DFT results

Crystal  Space group  Method  Colour CIELAB (L*)  Colour CIELAB (a*)  Colour CIELAB (b*)  Colour CIELAB (C*)
Cu$_{9}$LaNi$_{3}$  #12  DFT (r2SCAN)  81  -1  3  3
YPd4In6  I-42m  DFT (r2SCAN)  81  -2  0.00  2
Zr4Pt2O  I4/mmm  DFT (r2SCAN)  76  0.00  0.00  0.00
Ba2In3Ga4Sn  P-4m2  DFT (r2SCAN)  82  0.00  -3  3
InSbZn  #62  r2SCAN+rVV10  88  -2  -2  3
AuPd$_{6}$Sn$_{2}$  #12  DFT (r2SCAN)  80  2  11  11
CaCu$_{9}$Mg$_{2}$  #166  DFT (r2SCAN)  87  3  7  7
Au$_{3}$LaY$_{2}$  #123  DFT (r2SCAN)  78  -10  16  18
Sc2Mo4Al3C3  Cmcm  DFT (r2SCAN)  76  1  6  6
Au$_{2}$MgSr$_{2}$  #71  DFT (r2SCAN)  83  5  2  5
Ba$_{2}$CuGa$_{4}$Pt$_{3}$  #115  DFT (r2SCAN)  82  -6  10  11
AsBi$_{2}$Y$_{3}$  #164  r2SCAN+rVV10  70  1  2  2
CaAgSn2  P4/mmm  DFT (r2SCAN)  88  -1  2  2
Ag$_{4}$NiY$_{5}$  #123  DFT (r2SCAN)  71  5  8  10
Ag$_{5}$Ca$_{4}$La  #123  DFT (r2SCAN)  83  -7  12  14
B$_{2}$Ca$_{3}$GaNi$_{6}$  #166  DFT (r2SCAN)  76  2  5  5
Rh$_{5}$ZnZr$_{6}$  #71  DFT (r2SCAN)  76  5  11  12
BiCTi$_{6}$  #166  DFT (r2SCAN)  81  -2  7  7
Sr2Pd3Ge2  C2/m  DFT (r2SCAN)  74  1  5  5
CS$_{3}$Se$_{4}$Y$_{8}$  #166  DFT (r2SCAN)  65  19  22  29
Ga$_{3}$NiY  #119  DFT (r2SCAN)  74  -1  -2  2
Al$_{2}$GaNi$_{5}$  #139  DFT (r2SCAN)  78  -1  9  9
LaPt$_{2}$Y  #38  DFT (r2SCAN)  72  -4  -4  6
V4BC2  Cmcm  DFT (r2SCAN)  78  0.00  6  6